With PBE, we obtain for O3 Sc1 Y1 in P3m1 an enthalpy of formation of -3.5 eV per atom. Calculations on Cd1 P1 Sb1 Sn1 in R3m with PET-OMat-S (machine-learned potential) yield an enthalpy of formation of 0.0 eV per atom. Calculations on Ge3N4 in I-43d with SevenNet-l3i5 (machine-learned potential) yield an enthalpy of formation of 0.0 eV per atom. Measurements on Ge3N4 (phase not stated) find a formation enthalpy of -61.9 kJ/mol (298 K). Calculations on Co1 Ni3 Si8 in Pmmm with PBEsol yield an enthalpy of formation of -0.5 eV per atom. With r2SCAN, we obtain for Sn2CSi5 in Cmm2 an enthalpy of formation of 0.4 eV per atom. Calculations on Al2 C2 Ti3 Y3 in P4mm with r²SCAN+D3(BJ) yield an enthalpy of formation of -0.4 eV per atom. With SevenNet-0 (machine-learned potential), we obtain for Ba4 Cd1 Sn2 Tl1 in R3̄m an enthalpy of formation of -0.6 eV per atom. Calculations on Nb3 Ta1 Te8 in P2/m with PBE (remark: doubtful: it includes the strain energy of another functional's geometry) yield an enthalpy of formation of -0.4 eV per atom. With MACE-MPA-0+D3(BJ) (machine-learned potential), we obtain for Cd3 S1 Se5 Zn3 in P3m1 an enthalpy of formation of -0.6 eV per atom. With PET-OMat-S (machine-learned potential), we obtain for FeCo3Ni in R3m an enthalpy of formation of 0.0 eV per atom. Calculations on TiWN2 in P3m1 with PET-OMat-S (machine-learned potential) yield an enthalpy of formation of -0.8 eV per atom. Calculations on C1 Ga2 Ge1 in P6₃/mmc with PBE yield an enthalpy of formation of 0.5 eV per atom. With PBE, we obtain for Ca1 Fe2 Te4 in Imma an enthalpy of formation of -0.2 eV per atom. With MACE-MPA-0 (machine-learned potential), we obtain for O12 Sb5 Y1 in R3̄m an enthalpy of formation of -1.9 eV per atom. With SevenNet-l3i5 (machine-learned potential), we obtain for As1 Eu1 P1 Pd2 in P4mm an enthalpy of formation of -0.9 eV per atom. With PET-MAD-S 1.6 (machine-learned potential), we obtain for I6 K2 Pb1 Sn1 in P4/mmm an enthalpy of formation of -1.1 eV per atom.